According to r2SCAN+rVV10, a 5-layer stack of BN in Ab Ca Bc Ab Ba stacking (anion positions in capital letters, lowest atomic plane first) (remark: not checked against measurements) has an interlayer binding energy Eb per interface of 21.48 meV/Å^2, a Δφ (electrostatic potential in vacuum, above minus below) of -368.9 mV and a P_2D (out of plane, positive upward) of -3.266 pC/m.
At the LDA level, a 3-layer MoS2 slab with the stacking sequence AbA BcB AbA (anion positions in capital letters, lowest atomic plane first) (remark: not checked against measurements; the LDA lacks long-range dispersion) shows an interlayer binding energy Eb per interface of 12.70 meV/Å^2.
According to LDA, WSe2 (4 layers, stacking order AbA CaC BcB CbC) (anion positions in capital letters, lowest atomic plane first) (remark: not checked against measurements; the LDA lacks long-range dispersion) has an interlayer binding energy Eb per interface of 12.78 meV/Å^2.
At the LDA level, a parallel bilayer of H-MoTe2 sliding from AbA BcB to AbA CaC stacking (at +1% biaxial strain, sites lettered from the bottom, anions in capitals) (remark: not checked against measurements; the LDA lacks long-range dispersion) shows a layer-layer binding energy of 13.97 meV/Å^2.
According to r2SCAN+rVV10, a 5-layer stack of WS2 in AbA BcB CaC BcB AbA stacking (sites lettered from the bottom, anions in capitals) (remark: not checked against measurements) has an interlayer binding energy Eb per interface of 22.32 meV/Å^2.
According to optB86b-vdW, a bilayer of α-In2Se3 (fourfold side down) on α-In2Se3 (fourfold side up) sliding from AcBbA BcCaB to AcBbA CaAbC stacking (at +1% biaxial strain, sites lettered from the bottom, anions in capitals) (remark: not checked against measurements; a layer's own planes slip at some shifts, so it may keep its form only by symmetry; sensitive to the choice of valence shells) has a layer-layer binding energy of 18.76 meV/Å^2 and a maximum shear stress along the interlayer sliding path of 325 MPa.
According to rev-vdW-DF2, an antiparallel bilayer of MoSe2 sliding from AbA BaB to AbA CbC stacking (anion positions in capital letters, lowest atomic plane first) (remark: not checked against measurements; sensitive to the choice of valence shells) has a binding energy between AbA BaB-stacked layers of 22.88 meV/Å^2, a barrier to interlayer sliding (initial stacking AbA BaB) of 28.05 meV per unit cell, a sliding energy barrier per unit area from AbA BaB stacking of 2.986 meV/Å^2, a sliding energy barrier from AbA CbC stacking of 4.69 meV per unit cell and a peak shear stress τ_peak for interlayer slip from AbA BaB stacking of 625 MPa.